crystal & system & method & remark & result \\
\hline
the aqueous cleavage of the Si-Si bond of Si(SiH3)2(OH)-SiH3 (a cluster model of silicon) by water & no further explicit waters, etchant at 1 mol/L, direct path with no adduct & ωB97M-V/SMD//B3LYP-D4 & this method missed its lab check & Gibbs energy of the transition state relative to the separated reactants (Si-O forms, Si-Si breaks and H transfer, 25 °C) 146.4 kJ/mol; G$_{rel}$ of the product complex (25 °C, reference: infinitely separated reactants) -72.3 kJ mol⁻¹ \\
gas-phase dissociative ionization e⁻ + MoCl5(NHMe) → MoCl4(NHMe)⁺ + Cl + 2 e⁻ & - & PBE0-D3(BJ)//ωB97X-D3(BJ) & not checked against measurements & thermochemical threshold E$_{th}$(0 K) 9.97 eV \\